1. gas-phase protolysis TaH3Cp2 + CH3CH2OH → TaH3(CH3CH2O)Cp + CpH: PW6B95-D3(BJ)//ωB97X-D3(BJ) (remark: the same calculation in ωB97M-V missed its lab check on activation energies; part of the path wasn't followed, so the barrier may be higher) activation enthalpy at 298 K (from separated reactants, singlet path) 138.0 kJ/mol
2. step in which adsorbed Rh(CH₃)(CO)₂ and adsorbed H react to give adsorbed Rh(CO)₂ and adsorbed CH₄ on Rh(100): RPBE//rev-vdW-DF2 (remark: the saddle is only one stage's, and another may be higher; DFT didn't follow the whole path) activation barrier from the separately adsorbed reactants 0.29 eV
3. interstitial H near the interface of pseudomorphic Ge on Si(001), interface 1, 7.3 Å into the Ge, coordinated by 2 Ge in charge state +1 and 1 Ge in charge state -1, Fermi level at the valence-band maximum of Ge, relative to the H₂ molecule: DFT (r2SCAN) (remark: one site in one model; not checked against measurements) formation energy (charge +1) 1.92 eV, formation energy (charge -1) 1.58 eV
4. supported Pt_3 cluster on bare RuAl(110), lowest total energy among the structures sampled, no cluster-surface reaction: RPBE (remark: the same calculation in r2SCAN+rVV10 missed its lab check) binding energy per atom against isolated adatoms (positive if bound) 0.12 eV, energy to detach one atom as an isolated adatom 0.37 eV, energy per atom relative to the bulk metal -0.15 eV, binding energy per atom against free atoms (positive if bound) 4.97 eV
5. rhombohedral perovskite LaAlO₃, W incorporated on the La sublattice: DFT (r2SCAN) (remark: this charge state isn't settled) Bader charge of the W atom (defect charge -1) 1.52 e, Bader charge of the W atom (defect charge -2) 1.08 e
6. bond-breaking attack by aqueous F⁻, with NH₄⁺ present, on the Si–C bond of the low-k SiOCH model cluster Si(OH)F₂–CH₃, 3 more waters included explicitly, 1 mol dm⁻³ etchant with its components already associated, proceeds associatively, not by the lowest path found: r2SCAN-D4/SMD//B3LYP-D4 (remark: this method missed its lab check) Gibbs energy barrier at 25 °C (largest rise from the reactants or any minimum reached first) 138.1 kJ/mol
7. amorphous SiO₂ with 4.1 OH/nm², band of the Hf-O stretch of OH bonded to Hf (one mode per cell) at the reacting site after the step (O)2HfCl2* + H2O → (O)2HfCl(OH)* + HCl (earlier: HfCl4 binds at O-H and loses Cl as HCl, then the grafted group loses Cl as HCl to another O-H), A_cell = 1.5 nm²: DFT (PBEsol) (remark: not checked against measurements; one small patch, and a learned potential made the glass; the product may have lower forms; less sure, as it couples to atoms that were held) infrared intensity (per cell, field normal to the surface) 100 km/mol
8. gas-phase protonolysis TS for Pt(CH₃)₂(CO)₂ + CH₃CH₂OH → Pt(CH₃CH₂O)(CH₃)(CO)₂ + CH₄, on the singlet surface: ωB97X-D3(BJ) Pt-C distance (breaking bond) 2.43 Å, Pt-C Mayer bond order (breaking bond) 0.41, H-O distance (breaking bond) 1.27 Å, H-O Mayer bond order (breaking bond) 0.37, Pt-O distance (forming bond) 2.27 Å, Pt-O Mayer bond order (forming bond) 0.27
9. layer of atomic F on the Si-terminated tetragonal WSi2(112) surface, fluorine coverage 4.8 nm⁻²: r2SCAN+rVV10 on rescaled rev-vdW-DF2 geometries (remark: the same calculation in rev-vdW-DF2 missed its lab check on pure metals) mean adsorption energy per F atom (F taken from gaseous HF minus ½ H2, negative if exothermic) -1.85 eV
10. interstitial H near the a-HfO₂/a-Al₂O₃ interface, host a-Al₂O₃, depth from interface 1: 1.1 Å, bonded neighbors: 1 O at q = +1, 1 Al and 1 Hf at q = -1: hybrid DFT (HSE06) (remark: one site in one model; its depth differs with its charge) net spin moment (charge state +1) 0.00 μB, length of the H atom's shortest bond, to O (charge state +1) 0.986 Å, intrinsic atomic orbital (IAO) charge of the H atom (charge state +1) 0.39 e
11. the gas-phase oxidative addition NiCl2 + CH4 → NiH(CH3)Cl2: PW6B95-D3(BJ)//ωB97X-D3(BJ) (ωB97X-V for some structures) (remark: the same calculation in ωB97M-V missed its lab check on transition metals' reaction enthalpies; a species has a lower, rearranged form) reaction enthalpy at 298 K 184.0 kJ/mol
12. N dangling bond (backed by two Si) near the interface of SiO2 on Si3N4 (model 2), 2.9 Å deep in a-Si₃N₄, measured from interface 2: hybrid DFT (HSE06) (remark: one site in one model; this method missed its lab check) transition level above valence band of amorphous Si3N4 (0/-1) 1.08 eV
13. amorphous In-Ga oxide (In:Ga = 2:1), O atom (bonded to 1 In and 2 Ga; 2.82 Å from the defect) at an O vacancy holding one H (charge +1; as H on metal; the missing O was bonded to 2 In and 1 Ga; nearest metals Ga at 1.9 Å, In at 2.3 Å, In at 2.6 Å, In at 3.2 Å and In at 3.4 Å): DFT (r2SCAN) (remark: not checked against measurements; a learned potential made the glass; without the cell's charged background, about 0.2 eV higher per unit of positive charge; with the core hole its sign may differ) initial-state O 1s binding-energy shift (relative to its element's mean in the defect-free film) 0.39 eV, initial-state O 1s binding-energy shift (relative to the same atom without the defect) 0.12 eV
14. hydroxylated monoclinic ZrO2(-111), with 4.5 bridging OH per nm², reaction O-H* + HfCp(NMe2)3 → O-Hf(C5H5)(NMe2)2* + HNMe2 (first ligand exchange), 1.33 nm² cell: r2SCAN+rVV10 (remark: includes a rearrangement of the surface) zero-point correction to the adsorption energy before reaction 0.00 eV
15. C [No. 227], complex formed by substitutional Ge and the H interstitial, charge +1, C1 symmetry, atom: the defect's H, with 2 C as neighbours: DFT (r2SCAN) bond angle C-H-C 143 degrees
16. the reaction CH3C(O)CHC(CH2)O* → CH3C(O)CHCCH2* + O* on Si-terminated IrSi(011) (axes b < a < c) precovered with 2.5 OH per nm², 1.57 nm² cell: RPBE//rev-vdW-DF2 (remark: not checked against measurements) reaction energy (each species adsorbed separately) 0.83 eV
17. pair of identically oriented GaS monolayers undergoing interlayer slip from AbbA BccB to AbbA CaaC stacking, εxx = εyy = +2%, atomic planes listed from the bottom, A/B/C for anions and a/b/c for cations: r2SCAN+rVV10 (remark: not checked against measurements) lattice constant (fixed at the lone layer's with this strain) 3.648 Å, change in the electrostatic potential step (vacuum above minus below) 9.5 mV, switchable 2D polarization (half the magnitude of the change in the vertical dipole per area) 0.042 pC/m, interlayer binding energy 15.04 meV/Å², sliding barrier 14.95 meV per unit cell, sliding barrier per area 1.297 meV/Å²
18. monoclinic HfO₂, complex formed by Ba incorporated on the Hf sublattice and the Li interstitial, charge -1, atom: O with 1 Li at 1.89 Å, 2 Hf at 1.95 to 2.06 Å and 1 Ba at 2.40 Å, 1.9 Å from the defect: HSE06 ΔSCF on r2SCAN geometries (remark: such values missed their lab check) core-level O 1s binding-energy shift (relative to the same site in the perfect crystal) -0.48 eV, core-level O 1s binding-energy shift (relative to the mean over O's sites in the perfect crystal) -0.74 eV
19. MoP [P-6m2], dissolved Ta, rich limits set by the pure elements or spontaneous vacancies, ignoring other compounds: DFT (r2SCAN) (remark: this method missed its lab check; this route is in doubt) equilibrium activation energy of diffusion by Mo vacancies, from its most stable site (Mo-rich) 6.33 eV, equilibrium activation energy of diffusion by Mo vacancies, from its most stable site (P-rich) 4.92 eV
20. clean (0001) surface of cobalt, W atom (in Cl3OW; bonded to O and 3 Cl, and to 3 Co of the surface) of reacted WOCl4 (split into Cl3OW (on Co) and Cl (on Co)), 1.19 nm⁻² coverage: r2SCAN ΔSCF on r2SCAN+rVV10 geometries (remark: its lab check passed, but had no case like this; its calibration, in a metal, may not carry over; other products may be lower; less sure for a transition metal in a compound) core-level W 4f7/2 binding energy (from the Fermi level, calibrated to one measured line) 32.55 eV
21. formation of [InCl₂]⁻ together with rearranged [NiPr₂]⁺ by electron impact on InCl₂(NiPr₂)(g): PBE0-D3(BJ)//ωB97X-D3(BJ) (remark: not checked against measurements) thermochemical threshold energy at 0 K 3.71 eV
22. Be-doped AlP (F-43m, 6.25% of Al sites substituted, 1.5×10²¹ cm⁻³), neutral dopants on a regular lattice, r2SCAN cell of the dopant-free crystal, SOC off: HSE06 on r2SCAN geometries (remark: not checked against measurements) band velocity relative to the undoped band's (corrected for the array's band folding, at the Fermi surface) 1.02, spectral weight kept by the unfolded band (at the Fermi surface) 92 %, share of the band on Be (at the Fermi surface) 2.3 %, share of the band on the replaced atom before doping (at the Fermi surface) 1.1 %
23. hafnon (HfSiO₄), complex formed by F incorporated on the O sublattice and the O vacancy, charge -1, Cs symmetry, atom: the defect's F, with 2 Hf, 1 O and 1 Si as neighbours: RPBE at r2SCAN's lattice single-atom (Einstein) wavenumber (stiffest axis, with all other atoms held) 428 cm-1
24. amorphous In-Ga-Zn-O (In:Ga:Zn = 1:1:4), O atom (neighbours Ga at 1.84 Å (which has 4 O), Ga at 1.88 Å (5 O), Zn at 2.02 Å (5 O), Zn at 2.25 Å (5 O)), defect-free quenched configuration #6: LAK ΔSCF on r2SCAN geometries (remark: not checked against measurements; a learned potential made the glass) core-level O 1s binding-energy shift (relative to its element's mean in the defect-free film) 0.05 eV